Compound & System & Functional & Remark & (+6/+4) charge transition level above the a-InGa₃Zn₂O₈ VBM [eV] \\
\hline
N on O's site with added H near the interface of amorphous Al2O3 on amorphous InGa3Zn2O8 & 0.2 Å into the amorphous InGa3Zn2O8 from interface 1 & r2SCAN & one site in one model; the glass itself may hold the carrier; the passivant doesn't stay bonded at the defect; includes a wider rearrangement of the stack; an unsure charge correction; its depth differs with its charge; the same calculation in HSE06 missed its lab check & 0.42 \\